- AuAg₄In₇ [Amm2, No. 38], neutral Au_In (10-fold site), relative to the pure elements, supercell of 24 atoms: rev-vdW-DF2 (remark: doubtful: it includes the strain energy of another functional's geometry) ΔEf -0.1 eV
- ordered NbAs₀.₃₇₅P₀.₆₂₅ [Amm2, No. 38], neutral V_P (site 1 of 4), relative to the pure elements, supercell of 32 atoms: PBEsol ΔEf 4.5 eV
- Y₄Al₂O₉ [P2₁/c, No. 14], neutral V_Y (site 4 of 4), relative to the pure elements, supercell of 60 atoms: r2SCAN+D3(BJ) ΔEf 15.4 eV
- In6GaP5As2 [Cm], neutral Ga-on-As antisite (site 2 of 2), 42-atom cell, from the pure elements: HSE06 (remark: doubtful: it includes the strain energy of another functional's geometry) ΔEf 2.3 eV
- HfZrC [P3m1, No. 156], neutral V_Zr, relative to the pure elements, supercell of 27 atoms: LDA (remark: doubtful: it includes the strain energy of another functional's geometry) ΔEf 5.1 eV
- TiRhPdGa [I-4m2, No. 119], neutral V_Ga, relative to the pure elements, supercell of 32 atoms: HSE06 (remark: doubtful: it includes the strain energy of another functional's geometry) ΔEf 2.7 eV
- ordered Mg₀.₄Hg₀.₂Zn₀.₄Te [Imm2, No. 44], neutral Hgᵢ, relative to the pure elements, supercell of 30 atoms: HSE06 ΔEf 1.5 eV
- AcHgO6I [P312], neutral I interstitial, 27-atom cell, from the pure elements: mBEEF (remark: doubtful: it includes the strain energy of another functional's geometry) ΔEf 3.9 eV
- LaHfAu₂Ga₂ [Amm2, No. 38], neutral V_Ga, relative to the pure elements, supercell of 24 atoms: r2SCAN ΔEf 2.1 eV
- Na₄TiO₄ [P-1, No. 2], neutral V_O (site 4 of 4), relative to the pure elements, supercell of 36 atoms: HSE06 (remark: doubtful: it includes the strain energy of another functional's geometry) ΔEf 5.6 eV
- GaB2P3 [P3m1], neutral P vacancy (site 5 of 6), 48-atom cell, from the pure elements: SCAN+rVV10 (remark: doubtful: it includes the strain energy of another functional's geometry) ΔEf 3.6 eV
- RuCoAl [F-43m, No. 216], neutral V_Al, relative to the pure elements, supercell of 24 atoms: HSE06 (remark: doubtful: it includes the strain energy of another functional's geometry) ΔEf 2.6 eV
- CoNiCu [P4mm, No. 99], neutral Co_Ni (next to 4 Cu and 8 Ni), relative to the pure elements, supercell of 54 atoms: PBEsol ΔEf 0.2 eV
- PdSi₃P₄ [I-42m, No. 121], neutral V_P, relative to the pure elements, supercell of 32 atoms: rSCAN (remark: doubtful: it includes the strain energy of another functional's geometry) ΔEf 1.4 eV
- YCuSi [P-6m2, No. 187], neutral Cu_Y, relative to the pure elements, supercell of 36 atoms: PET-MAD-S 1.6 (machine-learned potential) ΔEf 4.2 eV
- ordered Mg₀.₅Zn₀.₅O [Pmc2₁, No. 26], neutral Hᵢ, relative to the pure elements, supercell of 32 atoms: MS0 (remark: doubtful: it includes the strain energy of another functional's geometry) ΔEf 2.0 eV
- Mg₂Ti₃AlS₈ [R-3m, No. 166], neutral V_Ti, relative to the pure elements, supercell of 28 atoms: HSE06 (remark: doubtful: it includes the strain energy of another functional's geometry) ΔEf 5.9 eV
- Cd5ZnS2Te4 [Pm], neutral S vacancy (site 2 of 2), 24-atom cell, from the pure elements: r2SCAN ΔEf 3.0 eV
- Mg₂Au₄CuSn [R-3m, No. 166], neutral V_Au (14-fold site), relative to the pure elements, supercell of 32 atoms: PBEsol ΔEf 0.3 eV
- Pd₅Cu₂Sb [C2/m, No. 12], neutral V_Sb, relative to the pure elements, supercell of 32 atoms: MS1 (remark: doubtful: it includes the strain energy of another functional's geometry) ΔEf 3.3 eV
- Y₃O [P6₃22, No. 182], neutral Nᵢ, 24-atom simulation cell, Y-rich chemical potentials: PBEsol ΔEf -3.3 eV
- Sc₄Cu₂ZnAl [R-3m, No. 166], neutral V_Cu, relative to the pure elements, supercell of 32 atoms: PBEsol ΔEf 1.4 eV
- Mg₂OS [Pmmn, No. 59], neutral Mgᵢ, relative to the pure elements, supercell of 32 atoms: PBEsol ΔEf 5.5 eV
- PdNi₃Se₆ [R3, No. 146], neutral V_Se (site 2 of 2), relative to the pure elements, supercell of 30 atoms: r2SCAN ΔEf 1.2 eV
- ordered Cd₀.₅Hg₀.₃₇₅Zn₀.₁₂₅S [Pm, No. 6], neutral V_S (site 7 of 8), relative to the pure elements, supercell of 32 atoms: BEEF-vdW (remark: doubtful: it includes the strain energy of another functional's geometry) ΔEf 2.1 eV
- ordered MgHf₀.₅Zr₀.₅Rh₂ [P4/mmm, No. 123], neutral V_Mg (site 1 of 2), relative to the pure elements, supercell of 32 atoms: PET-OMat-S (machine-learned potential) ΔEf 2.4 eV
- LiBaBi [P4/nmm, No. 129], neutral V_Bi, relative to the pure elements, supercell of 24 atoms: SevenNet-l3i5 (machine-learned potential) ΔEf 2.2 eV
- PbTi₂SnO₆ [Amm2, No. 38], neutral Snᵢ, relative to the pure elements, supercell of 30 atoms: PBEsol ΔEf 5.1 eV
- ordered Sr₀.₃₇₅Ca₀.₆₂₅ [R-3m, No. 166], neutral V_Ca (site 1 of 3), 32-atom simulation cell, Ca-rich chemical potentials: SevenNet-0 (machine-learned potential) ΔEf 0.6 eV
- Zr₂NiSi₃ [Fmmm, No. 69], neutral V_Si (site 2 of 2), relative to the pure elements, supercell of 24 atoms: PET-OMat-S (machine-learned potential) ΔEf 1.6 eV
- CaMnOS [Cmc2₁, No. 36], neutral Mnᵢ, relative to the pure elements, supercell of 32 atoms: HSE06 (remark: not the ground state) ΔEf 3.4 eV
- ordered Sn₀.₂₅Ge₀.₇₅Se₀.₈₇₅Te₀.₁₂₅ [Pm, No. 6], neutral Teᵢ, relative to the pure elements, supercell of 32 atoms: HSE06 (remark: doubtful: it includes the strain energy of another functional's geometry) ΔEf 2.1 eV